Task: estimate the r2SCAN result for Al6BP7 in No. 160.
Answer: mean electron effective mass 0.21 m_e

Task: estimate the PBEsol+D3(BJ)-ATM result for In3B2As4Sb in No. 160.
Answer: volume 22.4 Å³/atom

Q: What does PBEsol give for Ag2Sn3 intermetallic in No. 164?
A: The volume is 23.8 Å³/atom.

Q: What does HSE12s give for PtAg3 in Pm-3m?
A: The density of states within about 0.2 eV of the Fermi level is 0.238 states/eV per atom and the mean Fermi velocity is 11.70 10⁵ m/s.

Task: estimate the PBEsol result for cadmium scandium selenide (CdScSe2) in No. 123.
Answer: elastic constant C13 41.42 GPa, elastic constant C33 136.4 GPa, elastic constant C44 9.99 GPa, Drude plasma energy (mean over directions) 4.594 eV, Drude plasma energy (in the basal plane) 4.903 eV and Drude plasma energy (along c) 3.905 eV

Task: estimate the PET-OMat-S (machine-learned potential) result for HgZn4SSe4 in No. 160.
Answer: shear modulus (Hill average) 24.04 GPa, Young's modulus (Hill average) 62.75 GPa, elastic constant C11 88.37 GPa, elastic constant C12 35.72 GPa, elastic constant C13 32.90 GPa and elastic constant C33 103.9 GPa

Q: What does PBEsol give for ZrTiN2 in C2/m?
A: The density of states within about 0.4 eV of the Fermi level is 0.418 states/eV per atom and the highest zone-centre vibration of the computed cell is 622.9 cm⁻¹.

Q: What does PBEsol give for MnTiNbAu intermetallic in No. 35?
A: The net magnetic moment is 0.57 μB/atom.

Q: What does PET-OMAD-S (machine-learned potential) give for CdNbPt2 in P4/mmm?
A: The elastic constant C44 is 73.97 GPa, the Poisson's ratio (Hill average) is 0.335, the longitudinal speed of sound in a polycrystal is 4.029 km/s, the transverse speed of sound in a polycrystal is 2.006 km/s and the elastic Debye temperature is 263.8 K.

Task: estimate the PBEsol result for V7Re intermetallic in No. 139.
Answer: volume 13.1 Å³/atom

Q: What does PBEsol give for Mg2CuSn intermetallic in No. 216?
A: The density of states within about 0.2 eV of the Fermi level is 0.426 states/eV per atom.

Q: What does PET-OMAD-S (machine-learned potential) give for molybdenum tin germanide (Mo6SnGe) in No. 200?
A: The bulk modulus is 229 GPa.

Task: estimate the HSE06+BSE result for NaBHfO4 in No. 82.
Answer: binding energy of the lowest direct exciton 0.936 eV and refractive index at 589 nm with excitons 1.743

Q: What does PBEsol give for Mg5Se4Te in R3m?
A: The formation energy is -1.12 eV/atom.

Q: What does HSE06+D3(BJ) give for H2Cl3 in No. 43 (remark: doubtful: it relaxed to a cell whose proportions differ from the given one's by over 8%)?
A: The density of states within about 0.2 eV of the Fermi level is 0.330 states/eV per atom.

Q: What does LDA give for Sc3Se2S in No. 71 (under uniaxial strain of +1% in the [001] direction)?
A: The volume is 18.6 Å³/atom.